According to DD-PBE0, missing oxygen atom in a low-density amorphous InGaZnO4 network of 5.24 g/cm³ (simulation cell of 168 atoms, sample ID 5) (remark: a learned potential made the glass; not checked against measurements; corrected for the glass's own relaxation) has a long-range migration barrier from the deepest site (charge +2) of 2.19 eV.